Calculated properties

Y2CoAgO6 (R-3), on the lattice of Y2CoCuO6
functional: HSE06
magnetic moment per atom: 0.20 μB per atom